DFT results

Q: What does HSE03 give for a slab cut parallel to the (100) plane of Ca2Ni2Ge (ca. 9 Å thick, in the ordered crystal's own setting, outermost Ca sites occupied by Ba)?
A: The mean density of states in a window of roughly ±0.2 eV centred on EF is 0.556 states/eV per atom.

Task: estimate the r2SCAN+D3(BJ) result for the (110) surface of Mg3ZnAl in C2/m (12.5 Å film).
Answer: mean density of states in a window of roughly ±0.2 eV centred on EF 0.381 states/eV per atom

Q: What does PBEsol give for a (101)-oriented Zr5Fe4Rh surface in No. 123 (thickness t = 12.4 Å)?
A: The mean density of states in a window of roughly ±0.2 eV centred on EF is 0.918 states/eV per atom, the spin polarization P close to the Fermi level is 0.13 % and the largest single-site spin moment (m_max) is 2.292 μ_B.

Q: What does r2SCAN+SOC give for a (11-20)-oriented Ag2PdSn surface in No. 187 (thickness t = 4.5 Å) (remark: doubtful)?
A: The mean density of states in a window of roughly ±0.2 eV centred on EF is 0.511 states/eV per atom.

Task: estimate the PBEsol result for a (10-10)-oriented CaPtAl surface in No. 189 (thickness t = 5.9 Å) (remark: doubtful).
Answer: mean density of states in a window of roughly ±0.2 eV centred on EF 0.321 states/eV per atom

Task: estimate the PBEsol result for a (100)-oriented Zr3CoSi2 surface in No. 62 (thickness t = 10.5 Å).
Answer: mean density of states in a window of roughly ±0.2 eV centred on EF 0.682 states/eV per atom

Q: What does PBEsol give for a (11-20)-oriented Mg6Ir2Ag surface in No. 164 (thickness t = 4.5 Å)?
A: The mean density of states in a window of roughly ±0.2 eV centred on EF is 0.368 states/eV per atom.

Q: What does r2SCAN give for a (110)-oriented Sc5IrZn4 surface in No. 123 (thickness t = 9.3 Å)?
A: The mean density of states in a window of roughly ±0.2 eV centred on EF is 0.844 states/eV per atom.

Q: What does PBEsol give for CoNi3 in P4/mmm?
A: The mean density of states in a window of roughly ±0.2 eV centred on EF is 1.183 states/eV per atom, the mean Fermi velocity ⟨vF⟩ is 2.873 10⁵ m/s, the spin polarization P close to the Fermi level is -72.12 %, the Hill shear modulus is 117.1 GPa, the VRH Young's modulus is 300.7 GPa and the elastic modulus C11 is 432.2 GPa.

Task: estimate the HSE06 result for a slab cut parallel to the (110) plane of HfPt2Au (≈12 Å thick, Au → Pd substitution at the outermost Au sites).
Answer: mean density of states in a window of roughly ±0.2 eV centred on EF 0.265 states/eV per atom

Task: estimate the PBEsol result for a slab cut parallel to the (110) plane of Ti2NbCo (ca. 8 Å thick, in the ordered crystal's own setting, outermost Co sites occupied by Fe).
Answer: mean density of states in a window of roughly ±0.2 eV centred on EF 0.967 states/eV per atom

Q: What does r2SCAN give for a (100)-oriented PtPd6Ag2 surface in No. 12 (thickness t = 16.6 Å)?
A: The mean density of states in a window of roughly ±0.2 eV centred on EF is 1.341 states/eV per atom.

Q: What does r2SCAN+SOC give for Au2AgZn in No. 166?
A: The mean density of states in a window of roughly ±0.2 eV centred on EF is 0.247 states/eV per atom and the mean Fermi velocity ⟨vF⟩ is 11.78 10⁵ m/s.

Q: What does mTASK give for a (001) film of WAl (about 12 Å thick ({100} on the underlying cubic axes), with Si for the outermost Al)?
A: The mean density of states in a window of roughly ±0.2 eV centred on EF is 0.354 states/eV per atom.

Q: What does optPBE-vdW give for a (110) film of RuPtNi2Al2 (about 8 Å thick, with Ag for the outermost Al)?
A: The mean density of states in a window of roughly ±0.2 eV centred on EF is 1.015 states/eV per atom, the spin polarization P close to the Fermi level is -3.24 % and the largest single-site spin moment (m_max) is 0.395 μ_B.

Task: estimate the r2SCAN result for a (11-20)-oriented Mo4InGeC2 surface in No. 187 (thickness t = 4.7 Å).
Answer: mean density of states in a window of roughly ±0.2 eV centred on EF 0.680 states/eV per atom

Q: What does SG4 give for a (10-11)-oriented surface of iridium (Ir) in No. 166 (thickness t = 11.7 Å)?
A: The mean density of states in a window of roughly ±0.2 eV centred on EF is 1.273 states/eV per atom.

Task: estimate the r2SCAN result for a slab cut parallel to the (110) plane of Zr3RhN (~9 Å thick, indexed on the ordered crystal's axes).
Answer: mean density of states in a window of roughly ±0.2 eV centred on EF 0.789 states/eV per atom

Q: What does HSE06 give for the (100) surface of Ir2Co in C2/m (18.6 Å film)?
A: The mean density of states in a window of roughly ±0.2 eV centred on EF is 0.550 states/eV per atom, the spin polarization P close to the Fermi level is -6.74 % and the largest single-site spin moment (m_max) is 2.376 μ_B.

Q: What does HSE06 give for the (10-10) surface of Mg6In2Ga in P-62m (20.8 Å film) (remark: doubtful: the k-mesh, or the interpolation on it, may be too coarse)?
A: The mean density of states in a window of roughly ±0.2 eV centred on EF is 0.255 states/eV per atom.

Q: What does r2SCAN give for a (110)-oriented B27-titanium monoboride surface (thickness t = 4.1 Å)?
A: The mean density of states in a window of roughly ±0.2 eV centred on EF is 0.675 states/eV per atom.

Q: What does BEEF-vdW give for a (001)-oriented A15 iron surface in No. 223 (thickness t = 11.6 Å)?
A: The mean density of states in a window of roughly ±0.2 eV centred on EF is 0.990 states/eV per atom, the spin polarization P close to the Fermi level is -37.54 % and the largest single-site spin moment (m_max) is 2.943 μ_B.

Task: estimate the PBEsol result for a (100)-oriented Ag2Sn surface in No. 139 (thickness t = 7.3 Å).
Answer: mean density of states in a window of roughly ±0.2 eV centred on EF 0.388 states/eV per atom

Task: estimate the TM result for a (110)-oriented RhAuCu2 surface in No. 123 (thickness t = 5.8 Å).
Answer: mean density of states in a window of roughly ±0.2 eV centred on EF 1.183 states/eV per atom

Q: What does PBEsol give for a (0001)-oriented Nb5Mo4 surface in No. 164 (thickness t = 8.3 Å)?
A: The mean density of states in a window of roughly ±0.2 eV centred on EF is 0.814 states/eV per atom.

Task: estimate the r2SCAN+SOC result for a (110)-oriented HfZr3CN3 surface in No. 99 (thickness t = 9.1 Å).
Answer: mean density of states in a window of roughly ±0.2 eV centred on EF 0.269 states/eV per atom

Task: estimate the EV93 result for VMoN2 in No. 187.
Answer: mean density of states in a window of roughly ±0.2 eV centred on EF 0.483 states/eV per atom and mean Fermi velocity ⟨vF⟩ 4.227 10⁵ m/s

Q: What does rVV10 give for a nanosheet of Zr2TiPdTe8 in No. 6 (2-layer)?
A: The mean density of states in a window of roughly ±0.2 eV centred on EF is 0.404 states/eV per atom.

Q: What does r2SCAN+rVV10 give for a (10-10)-oriented RhGe4 surface in No. 152 (thickness t = 14.3 Å)?
A: The mean density of states in a window of roughly ±0.2 eV centred on EF is 0.302 states/eV per atom.

Q: What does PBEsol give for the (010) surface of Y2IrSi2 in C2/m (6.3 Å film)?
A: The mean density of states in a window of roughly ±0.2 eV centred on EF is 0.827 states/eV per atom.

Q: What does r2SCAN give for a (001)-oriented ScAu3 surface in No. 59 (thickness t = 14.9 Å)?
A: The mean density of states in a window of roughly ±0.2 eV centred on EF is 0.432 states/eV per atom.

Q: What does mTASK give for a (10-10)-oriented MgIn6Sn2 surface in No. 164 (thickness t = 9.0 Å) (remark: doubtful)?
A: The mean density of states in a window of roughly ±0.2 eV centred on EF is 0.276 states/eV per atom.